Computed values

According to DFT (r2SCAN), Si substituting for Ga in In5Ga2AlSb8 [Amm2] (1 in 4) has a lattice constant a of 4.554 Å, a unit cell dimension b of 18.10 Å, a c lattice constant of 12.78 Å, a doped-site bond distance d_avg, averaged over the 4 nearest neighbours of 2.661 Å and a relative change in volume per atom of 0.375 %.